Simulation summary

| Compound | System | Method | Surface energy [J/m2] |
|---|---|---|---|
| CuAu-type NaBi(110) surface | 7.2 Å thick layer | PET-OMat-S (machine-learned potential) | 0.38 |